ordered In0.25Al0.75Sb (P-43m, #215); r²SCAN; bandgap temperature coefficient dE_g/dT at 300 K: -0.34 meV/K; band gap ZPR: -39 meV; band gap renormalization at 300 K: -118 meV; Eg(300 K) − Eg(0 K): -79 meV; mean optical dielectric constant: 11.00